According to PBEsol, CoRhNi6Cu6 in Pm has a D(E) averaged from about 0.4 eV below to about 0.4 eV above E<sub>F</sub> of 1.018 states/eV per atom, a spin polarization around the Fermi energy of -47.40 %, a maximum local spin moment of 1.521 Bohr magnetons and a ΔE<sub>mix</sub> vs. R3m CoNi<sub>3</sub>Cu<sub>3</sub> and R3m RhNi<sub>3</sub>Cu<sub>3</sub> of -5.937 meV atom⁻¹.